formula & functional & lowest optical phonon at the zone centre (negative if imaginary) [cm⁻¹] & mean electronic relative permittivity & experimental value \\
\hline
layered hexagonal aluminum nitride & PBE & 201.6 & 4.663 & AlN (P63mc): electronic permittivity = 4.6 \\